* rammelsbergite (NiAs2), Co_{Ni} defect, 1 in 8: DFT-PBE density of states within about 0.4 eV of the Fermi energy 0.340 states/eV per atom
* SrCaZr2Al8 [Cm]: r²SCAN+SOC density of states within about 0.4 eV of the Fermi energy 0.440 states/eV per atom
* Nb4CN2 [No. 119], O_{N} defect (site 2 of 2), 1 in 10: DFT-r2SCAN density of states within about 0.4 eV of the Fermi energy 0.427 states/eV per atom
* Mn2Al2PbGe (manganese aluminum lead germanide) [No. 99]: DFT-PBEsol density of states within about 0.4 eV of the Fermi energy 0.571 states/eV per atom, electron spin polarization in an energy window around EF -45.51 %, largest atomic spin magnetic moment 1.724 Bohr magnetons
* Ni2AsSb [P-6m2]: DFT-r2SCAN density of states within about 0.4 eV of the Fermi energy 0.488 states/eV per atom
* hexagonal close-packed Mg, Mg_{i}⁰ defect, 36-atom cell: DFT-r2SCAN density of states within about 0.4 eV of the Fermi energy 0.349 states/eV per atom
* Sn6C5Ge [No. 156], P_{Sn} defect (site 2 of 6), 1 in 18: DFT-PBEsol (remark: doubtful: the cell isn't fully relaxed) density of states within about 0.4 eV of the Fermi energy 0.167 states/eV per atom
* TaS2 [R-3m], I substituting for S (site 2 of 2), 1 in 16: DFT (LDA) density of states within about 0.4 eV of the Fermi energy 0.488 states/eV per atom
* FePt4Ni3 [P-4m2]: DFT (LDA) density of states within about 0.4 eV of the Fermi energy 1.164 states/eV per atom, electron spin polarization in an energy window around EF -27.99 %, largest atomic spin magnetic moment 2.932 Bohr magnetons
* monoclinic BiBaO3 [No. 12], N_{O} defect (3-fold site), 8.33% N: optB88-vdW density of states within about 0.4 eV of the Fermi energy 0.126 states/eV per atom
* MoNbS2Se2 [No. 187]: rev-vdW-DF2 density of states within about 0.4 eV of the Fermi energy 0.489 states/eV per atom
* WCr2P3 (tungsten chromium phosphide) [No. 187], P_{Cr}⁰ defect, 24-atom cell: DFT-r2SCAN density of states within about 0.4 eV of the Fermi energy 0.463 states/eV per atom
* Si2CGe [No. 156], H_{i}⁰ defect, 32-atom cell: DFT-r2SCAN density of states within about 0.4 eV of the Fermi energy 0.128 states/eV per atom
* Ca3VCAs2 [P-6m2], Ta substituting for V, 1 in 4: DFT-PBE density of states within about 0.4 eV of the Fermi energy 0.631 states/eV per atom, electron spin polarization in an energy window around EF 15.41 %, net spin magnetization integrated over the cell 7.192 Bohr magnetons, largest atomic spin magnetic moment 2.430 Bohr magnetons
* NiPt3GeSi3 [Pm]: DFT-PBE density of states within about 0.4 eV of the Fermi energy 0.300 states/eV per atom, ΔH_mix relative to Pt4GeSi3 (Pm) and Ni4GeSi3 (Pm) 4.680 meV atom⁻¹
* GeSSe [No. 164], In_{Ge} defect (next to 6 Se), 7.14% In: PBE+D3(BJ) density of states within about 0.4 eV of the Fermi energy 0.238 states/eV per atom